Simulation summary

With r²SCAN, we obtain for fcc Cu symmetric tilt Σ5 (210)/[001] GB with Re solute (solute on the Cu site 2.6 Å away from the interface plane, boundary area of 0.86 nm² per solute atom) (remark: this method missed its lab check) a ΔE_seg (bulk Cu substitutional reference, negative = exothermic segregation) of -0.08 eV.
With r²SCAN, we obtain for W at the coincidence interface of Cu(111) with N-terminated TiN(111) (one solute atom per 0.66 nm², matched at 4:3 surface cells, rotated by 30°, TiN strained by -2.4% and -2.4%) (remark: not checked against measurements; an idealized interface, with no sites tried inside the TiN; the two sides sheared, so it depends on the coverage) an energy change on moving the solute from a substitutional site in bulk Cu to the most stable segregation site of -1.69 eV.